Simulation summary

With HISS, we obtain for IrCo₂CuAl₄ (R-3m, #166) (remark: doubtful: the cells may be in different spin or electronic states, so their differences needn't come from the stated change) a volume of 12 Å³ per atom.